Simulation summary

formula	space group	functional	result
YInGe	Cmcm	r2SCAN	unscreened Drude ħω_p 3.80 eV; minimum unscreened plasma energy over polarizations 3.16 eV; position of the lowest plasmon resonance 13.71 eV; Q_LSP (−ε′/ε″) at 633 nm 0.03; solar absorptance of an opaque sample 41 %; visible light transmission (VLT) through a 10 nm film 18 %
Sr2AlSi3	Imm2	r2SCAN	unscreened Drude ħω_p 3.90 eV; minimum unscreened plasma energy over polarizations 3.14 eV; position of the lowest plasmon resonance 13.38 eV; solar absorptance of an opaque sample 50 %; visible light transmission (VLT) through a 10 nm film 42 %; spectral width of the hyperbolic regime 0.00 eV
Mg5MoRh6	Immm	r2SCAN	unscreened Drude ħω_p 3.92 eV; minimum unscreened plasma energy over polarizations 3.24 eV; position of the lowest plasmon resonance 15.28 eV; solar absorptance of an opaque sample 39 %; visible light transmission (VLT) through a 10 nm film 16 %; spectral width of the hyperbolic regime 0.00 eV
SrAg6In2	P4/mmm	r2SCAN	unscreened Drude ħω_p 5.60 eV; minimum unscreened plasma energy over polarizations 5.19 eV; position of the lowest plasmon resonance 7.42 eV; Q_LSP (−ε′/ε″) at 633 nm 1.4; solar absorptance of an opaque sample 24 %; visible light transmission (VLT) through a 10 nm film 37 %
ZrNiCu	Cmcm	r2SCAN	unscreened Drude ħω_p 4.55 eV; minimum unscreened plasma energy over polarizations 3.85 eV; position of the lowest plasmon resonance 15.26 eV; Q_LSP (−ε′/ε″) at 633 nm 0.03; solar absorptance of an opaque sample 40 %; visible light transmission (VLT) through a 10 nm film 23 %
Y2MoC2	P4_2/mnm	r2SCAN	unscreened Drude ħω_p 2.11 eV; minimum unscreened plasma energy over polarizations 1.90 eV; position of the lowest plasmon resonance 16.48 eV; solar absorptance of an opaque sample 53 %; visible light transmission (VLT) through a 10 nm film 36 %; spectral width of the hyperbolic regime 0.00 eV
Nb6MnIn	Pm-3	r2SCAN	unscreened Drude ħω_p 3.05 eV; position of the lowest plasmon resonance 19.08 eV; Q_LSP (−ε′/ε″) at 633 nm 0.26; solar absorptance of an opaque sample 34 %; visible light transmission (VLT) through a 10 nm film 16 %; interband ε2 averaged over 800–2500 nm 70
IrPtZn2	P4/mmm	r2SCAN	unscreened Drude ħω_p 5.97 eV; minimum unscreened plasma energy over polarizations 5.70 eV; position of the lowest plasmon resonance 19.75 eV; Q_LSP (−ε′/ε″) at 633 nm 0.29; solar absorptance of an opaque sample 37 %; visible light transmission (VLT) through a 10 nm film 26 %
Sn4SbSeS2	P2/m	r2SCAN+rVV10	unscreened Drude ħω_p 4.24 eV; minimum unscreened plasma energy over polarizations 3.91 eV; position of the lowest plasmon resonance 15.79 eV; Q_LSP (−ε′/ε″) at 633 nm 0.01; solar absorptance of an opaque sample 40 %; visible light transmission (VLT) through a 10 nm film 12 %
TiNbAlC	P6_3mc	r2SCAN	unscreened Drude ħω_p 3.51 eV; minimum unscreened plasma energy over polarizations 3.40 eV; position of the lowest plasmon resonance 18.41 eV; solar absorptance of an opaque sample 49 %; visible light transmission (VLT) through a 10 nm film 30 %; spectral width of the hyperbolic regime 0.00 eV
Ba2TmReO6	Fm-3m	r2SCAN	unscreened Drude ħω_p 1.86 eV; position of the lowest plasmon resonance 0.93 eV; width Δ(ħω) of the transparency band above the plasmon 2.52 eV; solar absorptance of an opaque sample 83 %; visible light transmission (VLT) through a 10 nm film 96 %; interband ε2 averaged over 800–2500 nm 0.13
ScHfGe2	Amm2	r2SCAN	unscreened Drude ħω_p 3.49 eV; minimum unscreened plasma energy over polarizations 2.61 eV; position of the lowest plasmon resonance 17.56 eV; solar absorptance of an opaque sample 49 %; visible light transmission (VLT) through a 10 nm film 26 %; spectral width of the hyperbolic regime 0.00 eV
LaNiRhGaP	P4/nmm	r2SCAN	unscreened Drude ħω_p 3.76 eV; minimum unscreened plasma energy over polarizations 3.21 eV; position of the lowest plasmon resonance 14.99 eV; Q_LSP (−ε′/ε″) at 633 nm 0.08; solar absorptance of an opaque sample 45 %; visible light transmission (VLT) through a 10 nm film 32 %
La2PdAu3Ge4	P-4m2	r2SCAN	unscreened Drude ħω_p 4.26 eV; minimum unscreened plasma energy over polarizations 3.32 eV; position of the lowest plasmon resonance 13.01 eV; Q_LSP (−ε′/ε″) at 633 nm 0.00; solar absorptance of an opaque sample 42 %; visible light transmission (VLT) through a 10 nm film 26 %
Ti6NiAl2	P-62m	r2SCAN	unscreened Drude ħω_p 3.42 eV; minimum unscreened plasma energy over polarizations 1.56 eV; position of the lowest plasmon resonance 5.36 eV; solar absorptance of an opaque sample 43 %; visible light transmission (VLT) through a 10 nm film 24 %; spectral width of the hyperbolic regime 0.00 eV
La3Zn2In3	Cmcm	r2SCAN	unscreened Drude ħω_p 1.68 eV; minimum unscreened plasma energy over polarizations 1.50 eV; position of the lowest plasmon resonance 11.82 eV; Q_LSP (−ε′/ε″) at 633 nm 0.01; solar absorptance of an opaque sample 44 %; visible light transmission (VLT) through a 10 nm film 22 %
SrRhAl5	P4/mmm	r2SCAN	unscreened Drude ħω_p 4.79 eV; minimum unscreened plasma energy over polarizations 3.78 eV; position of the lowest plasmon resonance 14.62 eV; Q_LSP (−ε′/ε″) at 633 nm 0.03; solar absorptance of an opaque sample 40 %; visible light transmission (VLT) through a 10 nm film 20 %
Sr3Cu2Ge3	Cmcm	r2SCAN	unscreened Drude ħω_p 2.54 eV; minimum unscreened plasma energy over polarizations 1.31 eV; position of the lowest plasmon resonance 12.30 eV; solar absorptance of an opaque sample 54 %; visible light transmission (VLT) through a 10 nm film 32 %; spectral width of the hyperbolic regime 0.17 eV
Pt3Ag	Cmmm	r2SCAN	unscreened Drude ħω_p 7.12 eV; minimum unscreened plasma energy over polarizations 6.55 eV; Q_LSP (−ε′/ε″) at 633 nm 0.99; solar absorptance of an opaque sample 23 %; visible light transmission (VLT) through a 10 nm film 24 %; spectral width of the hyperbolic regime 0.00 eV
HfIrPt	Cmcm	r2SCAN	unscreened Drude ħω_p 4.83 eV; minimum unscreened plasma energy over polarizations 4.63 eV; position of the lowest plasmon resonance 14.27 eV; solar absorptance of an opaque sample 43 %; visible light transmission (VLT) through a 10 nm film 19 %; spectral width of the hyperbolic regime 0.00 eV
Ni5Si3	Cmmm	r2SCAN	unscreened Drude ħω_p 5.38 eV; minimum unscreened plasma energy over polarizations 4.68 eV; position of the lowest plasmon resonance 20.37 eV; solar absorptance of an opaque sample 44 %; visible light transmission (VLT) through a 10 nm film 28 %; spectral width of the hyperbolic regime 0.00 eV
Pd3Au2In8	Cmmm	r2SCAN	unscreened Drude ħω_p 6.25 eV; minimum unscreened plasma energy over polarizations 5.90 eV; position of the lowest plasmon resonance 11.52 eV; Q_LSP (−ε′/ε″) at 633 nm 0.41; solar absorptance of an opaque sample 27 %; visible light transmission (VLT) through a 10 nm film 21 %
Rh2IrGe4	C2/m	r2SCAN	unscreened Drude ħω_p 3.92 eV; minimum unscreened plasma energy over polarizations 2.69 eV; position of the lowest plasmon resonance 19.60 eV; solar absorptance of an opaque sample 52 %; visible light transmission (VLT) through a 10 nm film 26 %; spectral width of the hyperbolic regime 0.00 eV
V6Mo	R-3	r2SCAN	unscreened Drude ħω_p 5.88 eV; minimum unscreened plasma energy over polarizations 5.82 eV; position of the lowest plasmon resonance 10.72 eV; solar absorptance of an opaque sample 35 %; visible light transmission (VLT) through a 10 nm film 17 %; spectral width of the hyperbolic regime 0.00 eV
YRu4Sb12	Im-3	r2SCAN	unscreened Drude ħω_p 1.82 eV; position of the lowest plasmon resonance 16.61 eV; solar absorptance of an opaque sample 51 %; visible light transmission (VLT) through a 10 nm film 19 %; interband ε2 averaged over 800–2500 nm 13
La2MgRh2	P4/mbm	r2SCAN	unscreened Drude ħω_p 2.30 eV; minimum unscreened plasma energy over polarizations 1.63 eV; position of the lowest plasmon resonance 10.85 eV; Q_LSP (−ε′/ε″) at 633 nm 0.03; solar absorptance of an opaque sample 41 %; visible light transmission (VLT) through a 10 nm film 20 %
Y2RuRhGe2	Pmc21	r2SCAN	unscreened Drude ħω_p 2.35 eV; minimum unscreened plasma energy over polarizations 1.78 eV; position of the lowest plasmon resonance 16.46 eV; solar absorptance of an opaque sample 50 %; visible light transmission (VLT) through a 10 nm film 27 %; spectral width of the hyperbolic regime 0.00 eV
BaCaAu2	Amm2	r2SCAN	unscreened Drude ħω_p 3.79 eV; minimum unscreened plasma energy over polarizations 2.95 eV; position of the lowest plasmon resonance 2.14 eV; width Δ(ħω) of the transparency band above the plasmon 0.00 eV; Q_LSP (−ε′/ε″) at 633 nm 0.54; solar absorptance of an opaque sample 45 %
Sr4HgTl3	I4/mmm	r2SCAN	unscreened Drude ħω_p 4.54 eV; minimum unscreened plasma energy over polarizations 4.34 eV; position of the lowest plasmon resonance 6.91 eV; Q_LSP (−ε′/ε″) at 633 nm 1.4; solar absorptance of an opaque sample 30 %; visible light transmission (VLT) through a 10 nm film 46 %
full-Heusler ScPd2Sn	-	r2SCAN	unscreened Drude ħω_p 4.53 eV; position of the lowest plasmon resonance 13.00 eV; Q_LSP (−ε′/ε″) at 633 nm 0.45; solar absorptance of an opaque sample 47 %; visible light transmission (VLT) through a 10 nm film 42 %; interband ε2 averaged over 800–2500 nm 23
rock-salt YSb	Fm-3m	r2SCAN+rVV10	unscreened Drude ħω_p 2.23 eV; position of the lowest plasmon resonance 15.01 eV; solar absorptance of an opaque sample 60 %; visible light transmission (VLT) through a 10 nm film 35 %; interband ε2 averaged over 800–2500 nm 8.2
Co3Ir2	R-3m	r2SCAN	unscreened Drude ħω_p 6.53 eV; minimum unscreened plasma energy over polarizations 5.19 eV; Q_LSP (−ε′/ε″) at 633 nm 0.58; solar absorptance of an opaque sample 28 %; visible light transmission (VLT) through a 10 nm film 17 %; spectral width of the hyperbolic regime 0.00 eV